First-principles data

When scrutinyite-type tin dioxide (+2.4% uniaxial strain along [001], other dimensions held) is calculated with TASK, the lowest photon energy hν with α ≥ 10 μm⁻¹ is 4.788 eV, the optical reflectance for 589 nm light is 9.621 %, the real part of the complex refractive index at 589 nm is 1.899, the k at 589 nm is 0.000, the real part of the complex refractive index at 193 nm is 2.120 and the k at 193 nm is 0.377. In experiments on unstrained SnO2 (rutile, P42/mnm), the refractive index is 2.006.

When Mg2CuAlTe4 (I-42m) is calculated with r2SCAN, the E<sub>f</sub> is -0.72 eV per atom.